When MoO2Cl* → MoOCl* + O* on the Mo/N-terminated β-Mo2N(001) surface is calculated with rev-vdW-DF2 (remark: this method puts whole depositions too far uphill), the surface reaction energy ΔE, each adsorbate in its own cell is 0.23 eV. We ran rev-vdW-DF2 on r2SCAN+rVV10 geometries on the reaction Si-O + H2O → Si-OH + H-O of one molecule with one Si-O bond in amorphous Si44O66 (SiOₓ, x = 1.5) (mean from a sample of 3 typical bonds) (remark: the same calculation in r2SCAN+rVV10 missed its lab check on reaction energies; the glass is a bond-switching model; at some sites the attacked bond doesn't fully break) and found that its net reaction energy E_rxn (reference: molecule in vacuum and empty glass matrix, negative values favorable) is 0.54 eV.